First-principles data

1. Zr4P3S (R-3m): DFT (r2SCAN) resistivity × MFP, worst axis 30.1 ×10⁻¹⁶ Ω m²
2. Li4CrNbO6 (C2): r²SCAN+U net magnetization 0.0 Bohr magnetons per atom
3. VFeIr2 (P4/mmm): DFT (r2SCAN) g(EF) 0.91 per eV per atom
4. CsAcO2 (P6_3/mmc): r²SCAN shifted to the HSE06 gap refractive index extrapolated to infinite wavelength 1.90, ε∞ 3.60, refractive index at 589 nm 1.93, birefringence in the long-wavelength limit 0.040, birefringence value (Δn) at λ = 589 nm 0.043, Abbe number 34